Simulation summary

Calculations on Rh3B (Cmcm) with r2SCAN yield a nearest neighbours (Rh–B) of 2.13 Å.
With r2SCAN, we obtain for La2Zn4GaAl3 (P-4m2) a nearest neighbours (Zn–Al) of 2.51 Å, a nearest neighbours (Zn–Ga) of 2.59 Å and a nearest neighbours (La–Zn) of 3.29 Å.
Calculations on NiPtAl2 (P4/mmm) with r2SCAN yield a nearest neighbours (Ni–Al) of 2.50 Å and a nearest neighbours (Pt–Al) of 2.64 Å.
Calculations on Y6Mg5Zn (Cmmm) with r2SCAN yield a nearest neighbours (Y–Zn) of 3.16 Å and a nearest neighbours (Y–Mg) of 3.22 Å.